crystal  symmetry  case  functional  result  lab value
Sr4SeSBr4  C2/m  -  PET-MAD-S 1.6+D3(BJ) (machine-learned potential)  heat of formation -2.55 eV per atom  -
YTi2Fe3  P4/mmm  -  DFT-r2SCAN  ρ 6.799 g/cm3; average nearest-neighbor distance 2.591 angstrom; a-axis lattice constant 3.031 angstrom; lattice constant c 9.360 angstrom; mean first-shell distance ⟨R⟩ for the Fe site 2.784 angstrom  -
HgZn3Te2S2  Cm  -  DFT-HSE06  mixing energy relative to HgZn3S4 and HgZn3Te4 in the Cm structure 69.37 meV per atom  -
FrCsPb2F6  Fm-3m  -2.4% biaxial strain in the (111) plane  DFT-r2SCAN  lowest q = 0 optical phonon frequency ν_opt (minus sign if imaginary) -87.62 1/cm  -
FeAlGe  P4/nmm  -  DFT (LDA)  incompressibility 149 GPa  -
Cd2HgZnTe4  P-4m2  -  PET-MAD-S 1.6 (machine-learned potential)  average volume per atom 33.5 Å³ per atom  -
strontium carbonate  R3m  -  DFT (LDA)  heat of formation -2.56 eV per atom  SrCO3 (strontianite, Pnma): formation enthalpy -1218 kJ/mol (298 K)
SrNiSn2Si  I4mm  -  DFT-PBEsol  average volume per atom 21.4 Å³ per atom  -
MgTlO6I  P312  at 16 gigapascals  DFT-HSE06  a-axis lattice constant 5.042 angstrom; lattice constant c 4.473 angstrom; ρ 7.615 g/cm3; average nearest-neighbor distance 1.899 angstrom; shortest O–X distance (X in the first shell) 1.845 angstrom; longest O bond length in the first coordination shell 1.982 angstrom  -
Ta2TiSi2C5  P3m1  -  DFT-PBEsol  lowest q = 0 optical phonon frequency ν_opt (minus sign if imaginary) 48.75 1/cm  -
Co3Pt6NiPd2  P-1  -  MACE-MPA-0 (machine-learned potential)  average volume per atom 14.4 Å³ per atom  -
Zn4SeS3  P-43m  -  PET-MAD-S 1.6 (machine-learned potential)  average volume per atom 20.4 Å³ per atom  -